First-principles data

Crystal	Symmetry	Case	Theory	Remark	Result	expt.
Ca2Fe3O7	No. 4	-	HSE	-	theoretical E_g^dir 1.88 eV	-
TiTcO4	I41md	-	r²SCAN	-	energy relative to competing phases 10 meV atom⁻¹	-
AlTiNS2	No. 8	-	r²SCAN+rVV10	-	average volume per atom 16 Å3/atom	-
BaCo4Pt2	No. 136	-	r²SCAN	-	enthalpy of formation -0.1 eV/atom	-
Hf4N3	No. 160	-	r²SCAN	-	maximum atomic magnetic moment μ_max 0.10 μ_B; magnetisation μ_0M 0.09 T; absolute DOS spin polarization at E_F 69 %	-
Ti15Mn8Co8Ga	No. 160	-	r²SCAN	-	enthalpy of formation -0.3 eV/atom	-
SrGa2Sb2	No. 194	-	r²SCAN+rVV10	-	enthalpy of formation -0.6 eV/atom	-
LiGa6As9	F-43m	(110) surface	r²SCAN	-	surface energy σ 0.5 J/m^2	-
Ti2SnSe6	P-31m	-	r²SCAN+rVV10	-	enthalpy of formation -1.0 eV/atom	-
Ag2HfO3	Cm	-	r²SCAN	-	calculated density 8.14 g/cc; energy relative to competing phases 33 meV atom⁻¹; cohesive energy (E_coh) 5.38 eV/atom	-
Co8NiGe	Cmmm	-	r²SCAN	-	enthalpy of formation 0.0 eV/atom	-
Bi2Co2O5	No. 32	-	r²SCAN+U+rVV10	-	average volume per atom 13 Å3/atom	-
Sn2SiO4	No. 3	-	r²SCAN+rVV10	-	enthalpy of formation -2.1 eV/atom	-
rutile-type zirconium oxide	No. 136	-	r²SCAN+rVV10	-	incompressibility 217 GPa	ZrO2 (ZrO2 type, 7-coordinated, P21/c): bulk modulus = 210 GPa
Co2CuGe3	P63cm	-	r²SCAN	-	average volume per atom 14 Å3/atom	-
AlB2-type YB2	P6/mmm	-	r²SCAN	-	calculated density 5.04 g/cc; cohesive energy (E_coh) 6.13 eV/atom; Fermi-level density of states 0.285 per eV per atom	density = 5.07 g/cm³ (AlB2 type, X-ray density)
BiIr2O7	No. 25	-	r²SCAN+rVV10	the magnetic order is undecided	magnetic moment per atom 0.1 μB per atom	-
Ni3Pd2	No. 166	-	r²SCAN	-	magnetic moment per atom 0.6 μB per atom	-
AlGe4	No. 65	-	r²SCAN	-	magnetic moment per atom 0.0 μB per atom	-
Sc2RhIr11Sn2B2(102) surface	No. 123	-	r²SCAN	-	work function Φ 5.2 eV	-
FeTaO4	I41/a	-	r²SCAN	-	calculated density 8.19 g/cc; energy relative to competing phases 66 meV atom⁻¹; cohesive energy (E_coh) 6.44 eV/atom	-
Sc3Ti3Mn6Ge4Si2	P-62m	-	r²SCAN	-	average volume per atom 16 Å3/atom	-
B4O5S	No. 1	-	r²SCAN+rVV10	-	incompressibility 25 GPa	-
ferroelastic lead orthophosphate	-	-	r²SCAN	-	magnetic moment per atom 0.0 μB per atom	-